Calculated properties

| compound | system | theory | remark | areal density of Ti(film)–Sr(electrode) contacts [per nm²] | shortest Ti(film)–Sr(electrode) distance [angstrom] | average length of interfacial contacts between Ti atoms of the film and Sr atoms of the electrode [angstrom] | areal density of Pb(film)–Sr(electrode) contacts [per nm²] | shortest Pb(film)–Sr(electrode) distance [angstrom] | average length of interfacial contacts between Pb atoms of the film and Sr atoms of the electrode [angstrom] |
|---|---|---|---|---|---|---|---|---|---|
| SrRuO3/t-PbTiO3 (P4mm)/SrRuO3 (001) junction with SrO-terminated electrodes at zero bias (short circuit) | 17 cation planes thick, ending in TiO2, cubic perovskite SrRuO3 strained to fit the film, abrupt single-domain model, with Nb in place of all the outermost cations at its top interface, polarized away from the top interface, at the interface that the polarization points toward | r2SCAN+rVV10 | not checked against measurements | 26.6 | 3.44 | 3.44 | 6.6 | 3.99 | 3.99 |